CaMgBi2 (space group P4/nmm) was studied in G₀W₀@r2SCAN, where its inelastic mean free path (IMFP) of 5 eV electrons from G₀W₀ equals 1.1 nm, its G0W0 quasiparticle lifetime of holes 2 eV below the Fermi level equals 10.4 fs and its inelastic mean free path (IMFP) of 2 eV holes from G₀W₀ equals 6.3 nm.
orthorhombic silver sulphide (space group P2$_1$2$_1$2$_1$, orthorhombic) was studied in G₀W₀@r2SCAN, where its inelastic mean free path (IMFP) of 5 eV electrons from G₀W₀ equals 2.5 nm, its G0W0 quasiparticle lifetime of holes 2 eV below the Fermi level equals 13.9 fs and its inelastic mean free path (IMFP) of 2 eV holes from G₀W₀ equals 3.8 nm.
Within G₀W₀@r2SCAN, hexagonal Ni$_3$KS$_3$ (space group P6$_3$/m, hexagonal) is found to have an inelastic mean free path (IMFP) of 5 eV electrons from G₀W₀ of 1.2 nm, a G0W0 quasiparticle lifetime of holes 2 eV below the Fermi level of 3.3 fs and an inelastic mean free path (IMFP) of 2 eV holes from G₀W₀ of 0.2 nm.
Ag2Br3 (space group R-3c) was studied in G₀W₀@r2SCAN, where its inelastic mean free path (IMFP) of 5 eV electrons from G₀W₀ equals 0.73 nm, its G0W0 quasiparticle lifetime of holes 2 eV below the Fermi level equals 1.1 fs and its inelastic mean free path (IMFP) of 2 eV holes from G₀W₀ equals 0.2 nm.
tetragonal CdSrSb$_2$ (space group P4/nmm, tetragonal) was studied in G₀W₀@r2SCAN, where its inelastic mean free path (IMFP) of 5 eV electrons from G₀W₀ equals 2.0 nm, its G0W0 quasiparticle lifetime of holes 2 eV below the Fermi level equals 11.9 fs and its inelastic mean free path (IMFP) of 2 eV holes from G₀W₀ equals 6.8 nm.
TlSe-type InGaSe2 (space group I4/mcm) was studied in G₀W₀@r2SCAN, where its inelastic mean free path (IMFP) of 5 eV electrons from G₀W₀ equals 3.5 nm.